Crystal	Symmetry	Functional	Calculated energy band gap [eV]
tetragonal AlLiO₆Si₂	I4̄2d	HSE06	7.4